Computed values

According to r2SCAN + transition-state theory with r2SCAN vibrations, dinickel silicide [Pnma] (stoichiometric crystal) (remark: this method missed its lab check on diffusion in compounds; a lower path may exist) has an E_a of the formula-unit net-transport diffusivity (not tracer) at 300 °C, ∥ a of 2.83 eV, a base-10 logarithm of the formula-unit diffusion coefficient for net, non-tracer transport parallel to a, in cm²/s, at 100 °C of -39.9, a base-10 logarithm of the formula-unit diffusion coefficient for net, non-tracer transport parallel to a, in cm²/s, at 300 °C of -26.6, a base-10 logarithm of the formula-unit diffusion coefficient for net, non-tracer transport parallel to a, in cm²/s, at 400 °C of -22.9, a pre-exponential factor of the net-transport (non-tracer) diffusion coefficient of whole formula units along the a axis of 0.02 cm²/s and an activation volume for net-transport (non-tracer) diffusion of whole formula units along the a axis of 1.29 atomic volumes.
At the r2SCAN+rVV10 level, an S atom (in CH3O3S; bonded to 3 O and C) of the adsorbed product of the step OH* + MeSO3H → O3SMe* + H2O on (101) face of alpha-cristobalite SiO₂ carrying 4.9 hydroxyls per square nanometre as single silanols (coverage 0.61 per nm²) (remark: the product may have lower forms) shows a minimum S–O bond length of 1.42 Å, a distance from S to its farthest bonded O neighbor of 1.57 Å, a bonded S–C distance of 1.76 Å and a z coordinate relative to the highest non-hydrogen atom of the slab without adsorbate of 1.4 Å.
At the optB88-vdW//rev-vdW-DF2 level, CHCHCHCHCH adsorbed on Si-terminated MnP-type RhSi(011) (axes b < a < c) (remark: the same calculation in rev-vdW-DF2 missed its lab check) shows a formation energy referenced to gas-phase CH₄ and H₂ of 5.47 eV.
According to ωB97M-V/SMD//B3LYP-D4, the intermediate species in Ge–Si bond rupture via HCl attack on Ge(SiH₃)(OH)₂-SiH₃ (a molecular model of SiGe) in aqueous medium (3 further explicit waters, etchant at 1 mol/L, its parts already together, direct path with no adduct; at this point: with the bond broken and a new group on the center) has a net atomic charge of the germanium centre from intrinsic atomic orbitals of 1.15 e, an IAO-derived partial atomic charge on the Si being displaced of -0.27 e and a Wiberg bond order (WBO) of the new germanium–chlorine bond of 0.83.
According to HSE06-D3(BJ)//r2SCAN+rVV10, the reaction [C5H7O2]* + Ru(dmbd)(CO)3 → [C5H7O2]Ru(dmbd)(CO)2* + CO (Ru(dmbd)(CO)3 = tricarbonyl(2,3-dimethylbutadiene)ruthenium) at a full inhibitor layer of acetylacetone (enol) (bound by Hacac + NH2* → C5H7O2* + NH3; 3.4 per nm²) on amorphous Si₃N₄ with surface densities of 4.3 NH₂ and 4.3 NH per nm² (1.16 nm² cell) (remark: not checked against measurements; its edge-sharing tetrahedra may be unusually reactive; one patch of a glass that a learned potential made; the slab has a lower form) has a reaction energy before product desorption, relative to the separated reactants of 0.50 eV and an overall reaction energy, separated reactants to separated products of 0.73 eV.
According to HSE06 + transition-state theory with a kT/h prefactor, an undercoordinated Si atom with a dangling bond and bonds to one Ge and two Si near the interface of nitrogen-incorporated SiO₂ on Si₀.₇₅Ge₀.₂₅(110) constrained in plane to the Si lattice (0.9 Å into the Si0.75Ge0.25 from interface 2, total charge 0, reaction: Si• + H2 → Si-H + H) (remark: one path at one site in one model; the released atom ends up bonded, not free; this method missed its lab check) has a log10 of the zero-point-energy-corrected forward reaction frequency in Hz (s⁻¹) at 125 °C of 1.0, a log10 of the zero-point-energy-corrected forward reaction frequency in Hz (s⁻¹) at 400 °C of 6.1, a log10 of the backward rate constant in s⁻¹, including ZPE correction, at 125 °C of 6.2 and a log10 of the backward rate constant in s⁻¹, including ZPE correction, at 400 °C of 9.2.
According to RPBE + Boltzmann transport with electron-phonon scattering, IrLi [P6̄m2] (remark: the same calculation in r2SCAN missed its lab check; may not be converged) has a phonon-limited electrical resistivity along a at 295 K of 6.76 uOhm cm, a c-axis phonon-limited resistivity at 295 K of 1680 uOhm cm, an electron-phonon resistivity ρ_e-ph at 295 K (inverse of the orientationally averaged conductivity) of 10.1 uOhm cm and an EMFP at 295 K (ρλ product / phonon-limited resistivity) of 7.28 nm.
According to ωB97X-D3(BJ), gaseous ScCl3(C2H4)⁺ (doublet, rearranged, cation of: trichloro(ethylene)scandium) has a Sc-Cl distance (min.) of 2.225 Å and a Sc-C distance (min.) of 2.555 Å.
According to harmonic transition-state theory on optB88-vdW//rev-vdW-DF2, the surface reaction C₂H₂_ads → CHC_ads + H_ads on Mo(110) with 10.7 × 10¹⁴ cm⁻² of preadsorbed O (1.12 nm² cell) (remark: the same calculation in rev-vdW-DF2 missed its lab check on clean surfaces' barriers; the layer has a lower arrangement that the search missed; the layer rearranges into a higher form than its reference, and a lower one may exist; any barrier to entering the layer is left out) has a log10 γ (reaction probability per gas-phase collision with the surface, no blocking by the layer, 300 °C) of 0.0.
At the ωB97M-V/SMD//B3LYP-D4 level, the first intermediate in the aqueous cleavage of the Si-N bond of SiH(OH)2-NHSiH3 (a cluster model of silicon nitride) by F⁻ (3 further explicit waters, etchant at 1 mol/L, associative path; at this point: adduct) shows a Si-N Wiberg bond order (bond to the leaving group) of 0.72, a net atomic charge of the silicon centre from intrinsic atomic orbitals of 1.62 e, an IAO-derived partial atomic charge on the N being displaced of -1.18 e and a Wiberg bond order (WBO) of the new silicon–fluorine bond of 0.42.
According to LDA on r2SCAN+rVV10 geometries, a free-standing (001) slab of polar orthorhombic (Pca21) ZrO₂ with 6 cation layers (polar axis c, 1×2 cell, with 1 × (F⁻ added on the positive face and O replaced by F on the negative face) per 53 Å² cell) (remark: not checked against measurements; includes the effect of the field from its faces' net charge) has a surface excess energy per unit area, averaged over the top and bottom surfaces and referenced to the crystal and free HF and H₂O at 0 K of 1.489 J/m^2 and a total energy referenced to the monoclinic (P21/c) bulk crystal and isolated HF and H₂O at T = 0 K of 453.5 meV per cation.
According to r2SCAN+rVV10, one Ru atom coadsorbed with 0.25 monolayer of N on Cu(100) (remark: not checked against measurements; the added element's arrangement is assumed) has an adatom migration barrier for hopping in the most favourable direction of 0.895 eV.